We ran HSE06 on hexagonal KZnAs in P-6m2 and found that its calculated minimum direct band gap is 1.17 eV. We ran HSE06 on monoclinic KBiO2 in C2/c and found that its calculated minimum direct band gap is 2.62 eV. We ran HSE06 on LuAgCu4S4 in P21/c and found that its calculated minimum direct band gap is 1.84 eV, its density ρ is 6.57 g/cm^3 and its energy relative to the most stable decomposition products is 32 meV atom⁻¹. When orthorhombic Li2MgS2 in Pmn21 is calculated with HSE06, the calculated minimum direct band gap is 4.53 eV and the density ρ is 1.82 g/cm^3.